First-principles data

Ti2NbVSi8 [C222], shear strain of +4.5% between the [010] and [100] directions
functional: PET-MAD-S 1.6 (machine-learned potential)
strain-induced change in total energy: 9.399 meV/atom
shear stress σs: 4.994 GPa

MoS2, atomically thin sheet, biaxially strained in plane by +2.4%
functional: LDA
strain-induced change in total energy: 17.91 meV/atom
average in-plane stress (tensile positive): 4.039 N/m

Hf2VCN2 [Imm2], -4.5% biaxial strain in (010), no Poisson relaxation
functional: PET-OMAD-S (machine-learned potential)
remark: not the ground state
strain-induced change in total energy: 103.3 meV/atom
average in-plane normal stress (+ tensile, − compressive): -38.97 GPa

Si7C [C2/m], (001) biaxial strain, ε = +1.5%
functional: Tersoff (force field)
strain-induced change in total energy: 5.020 meV/atom
average in-plane normal stress (+ tensile, − compressive): 3.096 GPa